Calculated properties

According to DFT-HSE06, VRu3(111) surface [#221] (8.7 Å film) has a calculated band-gap energy of 0.00 eV. At the DFT-r2SCAN level, TiIrCoGe(100) surface [#119] (5.8 Å film) shows a mean nearest-neighbour distance of 2.399 angstrom, an extent of the slab's atomic coordinates along the surface normal of 4.321 angstrom and a closest atom–atom distance of 2.203 angstrom. At the DFT-PBEsol level, AgAl(001) surface [#59] (14.2 Å film) shows a work function φ of 4.15 eV. According to optB88-vdW, the neutral Hf vacancy (V_Hf) (3-fold site) in Hf3C2Sb [#194] (48-atom cell, from the pure elements) (remark: doubtful: it includes the strain energy of another functional's geometry) has a formation enthalpy of 3.65 eV. According to SOGGA, Cu2MnSiSe4 [#121] has a largest single-site spin moment (m_max) of 4.200 Bohr magnetons. At the DFT-r2SCAN level, RbHgBiBr6(11-20) surface [#149] (11.0 Å film) shows a mean nearest-neighbour distance of 2.738 angstrom, an extent of the slab's atomic coordinates along the surface normal of 11.24 angstrom and a closest atom–atom distance of 2.482 angstrom. According to DFT-PBEsol, a neutral Mn vacancy in Na2MnSnO4 [P2/m] (32-atom cell) has a mean radial displacement of the defect's first coordination shell (positive outward) of 0.180 angstrom and a maximum atomic displacement in the host lattice of 0.309 angstrom. At the optB86b-vdW level, a (001) thin film of NiAu (about 14 Å thick) shows a DOS near EF (about ±0.2 eV) of 1.079 states/eV per atom, a spin polarization P close to the Fermi level of -60.64 % and a largest single-site spin moment (m_max) of 0.487 Bohr magnetons.